When clinopyroxene MgGeO3 (temperature: 300) is calculated with Boltzmann equation in PET-MAD, on a structure that the potential relaxed and DFT didn't, the share of the lattice thermal conductivity that is tunnelling between modes at 300 K by the Boltzmann equation in a learned potential is 4.00 %, the share of the heat-carrying phonons' scattering that is by four-phonon collisions at 300 K by the Boltzmann equation in a learned potential is 3.0 %, the free path beyond which half of the heat is carried at 300 K by the Boltzmann equation in a learned potential is 61.5 nm, the lattice thermal conductivity along a at 300 K by the Boltzmann equation in a learned potential is 10.13 W/(m K), the lattice thermal conductivity along b at 300 K by the Boltzmann equation in a learned potential is 9.24 W/(m K) and the lattice thermal conductivity along c at 300 K by the Boltzmann equation in a learned potential is 17.05 W/(m K).

We ran HSE on In3AsS3 (Cm) and found that its calculated band gap is 1.2 eV.

When the dilute limit of Sc doping in MgZr3N4 (magnesium zirconium nitride) (I4/mmm) is calculated with r²SCAN, the heat of solution of Sc is -3.50 eV, the heat of solution of Sc at saturation is -0.01 eV and the change of volume by one atom of Sc is 1.7 Å³.

When Zr2PTe (R3m) is calculated with r²SCAN, the formation energy is -1.3 eV/atom.

When ScZr2Sn intermetallic (Cmcm) is calculated with r²SCAN, the mean surface energy of the equilibrium shape is 1.43 J/m², the share of the equilibrium shape on its main form of face is 24 %, the flatness of the equilibrium shape is 1.096, the elongation of the equilibrium shape is 1.05, the sphericity of the equilibrium shape is 0.94 and the formation energy of a 5 nm particle is -0.153 eV per atom.

We ran r2SCAN+rVV10 on Dy3TeSe2 (P-3m1) (remark: 4f levels left out) and found that its calculated band gap is 0.0 eV.

We ran GGA-PBEsol on the (112) surface of ThCu2Ge2 (I4/mmm) and found that its work function is 4.4 eV.

We ran r2SCAN+rVV10 on Hg24Zn7RuSe32 (Fmm2) and found that its formation energy is -0.3 eV/atom.